First-principles data

Sr2SiO4 (space group Fddd), (001) surface, 9.7 Å film by HISS (remark: doubtful: it includes the strain energy of another functional's geometry) => surface energy 0.79 J m⁻²
KSrNb2O6 (space group Cmmm, #65), C_O (site 1 of 2), 1 in 18 by AM05 (remark: doubtful: it includes the strain energy of another functional's geometry) => energy of substitution 6.86 eV
SrCu2SiS4 (space group I-42m, #121), (1 0 0) surface, 12.3 Å film by DFT (PBEsol) => electron affinity 3.27 eV
Sc4GaC2Sb (space group P-6m2, #187), (11-20) surface, 6.6 Å film by DFT-LDA => vacuum work function 3.22 eV
VCr3 (space group Cmcm), (001) surface, 8.1 Å film by r2SCAN meta-GGA => surface energy 3.43 J m⁻²
Sc3SiSe2 (space group C2/c, #15) by HSEsol => density of states within about 0.4 eV of the Fermi energy 0.260 states/eV per atom
NbWMo6 (space group P4/mmm, #123), Nb_W^×, 32-atom cell, from the pure elements by DFT (PBEsol) => formation enthalpy -0.36 eV
TbAl2 (space group Fd-3m, #227), Y_Tb, 12.5% Y by DFT (PBEsol) => density of states within about 0.4 eV of the Fermi energy 2.200 states/eV per atom, spin polarisation of the electronic states near the Fermi level -76.29 %, M_tot per cell 43.68 μ_B, maximum local spin moment 6.047 μ_B
PdAl (space group P2_13, #198), Co_Pd, 1 in 16 by PET-OMat-S (machine-learned potential) => energy of substitution 1.08 eV
Ag3TeSe4 (space group Pmn2_1, #31) by r²SCAN+SOC (remark: doubtful: it includes the strain energy of another functional's geometry) => ΔH_f 0.02 eV atom⁻¹
C-type Sc2O3, Sr_Sc (site 1 of 2), 1 in 16 by r²SCAN+D3(BJ)-ATM => energy of substitution 5.42 eV
CaAuAgIn (space group F-43m, #216), Ag_In^×, 32-atom cell by r2SCAN meta-GGA => average outward displacement of the defect's nearest neighbors -0.005 angstrom, max. displacement of host atoms 0.027 angstrom
Au6Si (space group P4/mmm, #123) by DFT (PBEsol) => density of states within about 0.4 eV of the Fermi energy 0.318 states/eV per atom
Pd3Ag8 (space group C2/m, #12) by mBEEF => density of states within about 0.4 eV of the Fermi energy 0.252 states/eV per atom
ScTiNi (space group P-62m, #189), vanadium substituting for Ti, 1 in 9 by DFT (PBEsol) => density of states within about 0.4 eV of the Fermi energy 0.961 states/eV per atom, spin polarisation of the electronic states near the Fermi level 0.68 %, M_tot per cell 0.602 μ_B, maximum local spin moment 0.427 μ_B
Ag3PTe4 (space group Pmn2_1, #31), (1 0 0) surface, 4.3 Å film by HSE06 hybrid DFT => computed minimum vertical band gap 1.213 eV